Calculated properties

Cs$_{2}$PdSb$_{2}$ (cesium palladium antimonide) (space group #63), (0 1 0)-oriented surface, 7.5-Å-thick slab by HSE → ionization potential 2.6 eV
Rb$_{2}$CrCl$_{4}$ (rubidium chromium chloride) (space group #139), (1 0 0)-oriented surface, 5.0-Å-thick slab by HSE12s → magnetization M 0.6 μB per atom
SrCu$_{2}$SnSb$_{2}$ (strontium copper tin antimonide) (space group #164), neutral tin antisite on the strontium site, 24-site supercell by GGA-PBEsol (remark: doubtful) → electronic density of states near the Fermi level (within about 0.4 eV) 0.255 states/eV per atom
Mo3 S6 Se2 Ti1 (space group #6), neutral missing molybdenum atom (site 3 of 3), 24-site supercell by vdW-DF-C09 (remark: doubtful: the cell, or its vacuum, may be too small for this result) → electronic density of states near the Fermi level (within about 0.4 eV) 0.509 states/eV per atom
KLuO$_{2}$ (potassium lutetium oxide) (space group #166), (11$\bar{2}$0)-oriented surface, 8.4-Å-thick slab by GAM → ionization potential 3.6 eV
Br1 H3 O1, neutral missing hydrogen atom in a sheet, 35-atom cell, chemical potentials of the pure elements by DFT-LDA (remark: doubtful: it includes the strain energy of another functional's geometry) → E$_{form}$ 2.7 eV
Y-Zn-Al compound Y$_{3}$Zn$_{2}$Al$_{7}$ (space group #166) by DFT-LDA (remark: doubtful) → electronic density of states near the Fermi level (within about 0.4 eV) 0.354 states/eV per atom
rock-salt CdO by vdW-DF-C09 → electronic density of states near the Fermi level (within about 0.4 eV) 0.291 states/eV per atom
Ba5 S3 Se1 Te1 (space group #44) by r²SCAN → ΔE$_{f}$ -2.3 eV/atom
Pt-Ni-Cu-Al compound Pt$_{2}$NiCuAl$_{6}$ (space group #156), neutral missing aluminum atom (next to 3 Cu and 3 Pt), 30-site supercell by vdW-DF-cx → electronic density of states near the Fermi level (within about 0.4 eV) 0.247 states/eV per atom
Ti-Ta-W compound Ti$_{3}$TaW$_{4}$ (space group #35) by EAM (force field) → bulk modulus B$_{0}$ 191 GPa
Ge2 Mn1 Te4 (space group #166) by rVV10 → electronic density of states near the Fermi level (within about 0.4 eV) 0.487 states/eV per atom, degree of spin polarisation around E$_{F}$ 17.91 %, maximum spin magnetic moment on a single atom 3.487 Bohr magnetons
Y-Ir-Pd compound Y$_{4}$Ir$_{2}$Pd (space group #166), substitutional zirconium impurity at the yttrium site (7-fold site), on 1 of 16 sublattice sites by GGA-PBEsol → electronic density of states near the Fermi level (within about 0.4 eV) 0.552 states/eV per atom
La-Sc-Ag-Ga compound LaScAgGa (space group #216), (1 1 0)-oriented surface, 5.1-Å-thick slab by HISS → ionization potential 2.9 eV
Ra2TlTaO6 (space group Fm-3m) by GGA-PBEsol → shear modulus (VRH average) 63.79 GPa, modulus of elasticity (Hill average) 165.9 GPa, elastic modulus C$_{11}$ 217.2 GPa, elastic modulus C$_{12}$ 99.08 GPa, elastic modulus C$_{44}$ 67.15 GPa
Ba-Sr-Mg-In compound BaSr$_{2}$Mg$_{2}$In$_{2}$ (space group #166) by r²SCAN+SOC (remark: doubtful: it includes the strain energy of another functional's geometry) → ΔE$_{f}$ -0.4 eV/atom
Rb-K-Cd-Bi compound Rb$_{2}$K$_{2}$CdBi$_{2}$ (space group #166) by B3LYP → calculated maximum gap around the Fermi energy 1.304 eV, calculated energy gap between occupied and unoccupied states 1.304 eV
RhNi3Si2 (space group Pmc21), (010) surface, 6.9 Å film by GGA-PBEsol → vacuum work function 4.8 eV
MgPt2Ga (space group I4/mmm), Zn substituting for Mg, 1 in 8 by r²SCAN+D3(BJ) → electronic density of states near the Fermi level (within about 0.4 eV) 0.234 states/eV per atom
V-Au compound VAu$_{8}$ (space group #139), (1 1 0)-oriented surface, 6.2-Å-thick slab by GGA-PBEsol (remark: not the ground state) → vacuum work function 5.1 eV
Li1 N1 Se1 Th1 (space group #166), substitutional cadmium impurity at the lithium site, on 1 of 8 sublattice sites by EV93 → calculated maximum gap around the Fermi energy 1.591 eV, calculated energy gap between occupied and unoccupied states 0.070 eV
Ta-Ni compound Ta$_{3}$Ni (space group #223) by DFT-LDA → electronic density of states near the Fermi level (within about 0.4 eV) 1.027 states/eV per atom
CdIn2S2Se2 (space group C2), neutral In vacancy (site 1 of 2), 35-atom cell, from the pure elements by SCAN+rVV10 (remark: doubtful: it includes the strain energy of another functional's geometry) → E$_{form}$ 5.3 eV
rock-salt ScN (space group Fm-3m), Re substituting for Sc, 1 in 16 by vdW-DF (remark: doubtful: it includes the strain energy of another functional's geometry) → ΔE$_{sub}$ 4.4 eV
La3ScCo4Ge2Si2 (space group I4mm) by MACE-MPA-0 (machine-learned potential) (remark: doubtful: it relaxed to a cell whose proportions differ from the given one's by over 8%) → transverse acoustic velocity v$_{T}$ in polycrystalline form 2.286 km/s, Debye temperature Θ$_{D}$ from the average sound velocity 282.9 K
BaLaCuSe3 (space group Pnma), Ca substituting for La, 1 in 8 by AM05 → calculated maximum gap around the Fermi energy 1.229 eV, calculated energy gap between occupied and unoccupied states 0.000 eV
TiNb$_{4}$C$_{4}$ (titanium niobium carbide) (space group #87), neutral niobium antisite on the titanium site, 36-site supercell by r²SCAN+D3(BJ) → electronic density of states near the Fermi level (within about 0.4 eV) 0.404 states/eV per atom
Ti-Al compound TiAl$_{8}$ (space group #139), (1 0 0)-oriented surface, 8.6-Å-thick slab by r²SCAN → calculated bandgap 0.0 eV
HfZr2TiN4 (space group C2/m), (010) surface, 7.9 Å film by r²SCAN → average nearest-neighbor distance 2.113 Å, film thickness measured between the outermost atomic centers 6.466 Å, smallest interatomic separation 1.975 Å
LaRhPdSi$_{2}$ (lanthanum rhodium palladium silicide) (space group #119) by HSE → electronic density of states near the Fermi level (within about 0.2 eV) 0.565 states/eV per atom
C1 N1 Nb1 Zr1 (space group #99) by HISS → electronic density of states near the Fermi level (within about 0.4 eV) 0.269 states/eV per atom
NaH$_{3}$N$_{2}$C$_{2}$O$_{3}$ (space group #11), substitutional arsenic impurity at the oxygen site (site 1 of 3), on 1 of 12 sublattice sites by HSE → a-axis lattice constant 5.210 Å, unit-cell parameter b 6.841 Å, unit-cell parameter c 7.379 Å, average distance from the dopant atom to the nearest neighboring atom 1.882 Å, per-atom volume change ΔV/V$_{0}$ 8.661 %